Simulation summary

According to r2SCAN+rVV10, orthorhombic CsKTeS2 (Cmc2_1, no. 36) has a ΔE_f of -0.98 eV atom⁻¹.
At the PBEsol, from the optical spectrum level, tetragonal SrIn4 (I4/mmm, no. 139) (wavelength: 633, thickness: 10) shows a free-carrier plasma energy of 4.29 eV.